First-principles data

HSE06 gives Ga substituting for Al paired with Zn substituting for Al (GaAl–ZnAl) in alpha-Al2O3 (charge 0, spin 1/2, about C1 symmetry, nucleus: Al with 6 O at 1.85 to 1.96 Å, 1.92 Å from the atom with the most spin) (remark: HSE06, which gave the structure, may spread the hole too far; the isotropic part lacks core polarization) a ²⁷Al isotropic hyperfine coupling constant of -14.5 MHz and a ²⁷Al anisotropic hyperfine constant b (A∥ = a + 2b) of 0.83 MHz.
r²SCAN on HSE06 geometries gives Hf substituting for Al paired with Hf substituting for Al (HfAl–HfAl) in AlN (charge 0, spin 1, about Cs symmetry, nucleus: Al with 4 N at 1.88 to 1.91 Å, 3.04 Å from the atom with the most spin) (remark: the ground state is unsure; the isotropic part lacks core polarization) a ²⁷Al isotropic hyperfine coupling constant of 2.92 MHz and a ²⁷Al anisotropic hyperfine constant b (A∥ = a + 2b) of 2.16 MHz.